DFT results

compound & space group & theory & result \\
\hline
Cs$_3$RbAu$_2$HCl & Pm, no. 6 & HISS & bulk elastic modulus 10 GPa \\
Ti$_6$HfV$_2$In$_3$ & Cmmm, no. 65 & r2SCAN meta-GGA & E$_f$ -0.12 eV/atom \\